[PBEsol] LaGaTeSe (Pm), 4 + 4 superlattice: volume = 26.1 Å³ per atom
[PBEsol] Rh6FeIr (P-3m1), 2 + 2 superlattice: density of states N(E) averaged over approximately EF ± 0.4 eV = 1.276 states/eV per atom, spin polarization P close to the Fermi level = 10.62 %, maximum site-projected spin moment = 3.010 μB
[MS-PBEl] hexagonal Ru2BC (#187), 2 + 2 superlattice: density of states N(E) averaged over approximately EF ± 0.4 eV = 0.337 states/eV per atom
[r2SCAN] trigonal ordered AlSb0.5As0.5 (#164), 2 + 2 superlattice: computed bandgap = 0.00 eV
[LDA] monoclinic SnPb2MgSe4 (#12) (remark: doubtful: it includes the strain energy of another functional's geometry): formation energy = -0.72 eV per atom
[HSE06] rhombohedral FeMoV3Ti3 (#148), 2 + 2 superlattice: density of states N(E) averaged over approximately EF ± 0.4 eV = 0.712 states/eV per atom
[SevenNet-l3i5 (machine-learned potential)] tetragonal NiCoWMo (#123), 2 + 2 superlattice: bulk modulus B0 = 265 GPa
[r2SCAN] monoclinic Al3CuAg2WMo (#6), 2 + 2 superlattice: formation energy = 0.19 eV per atom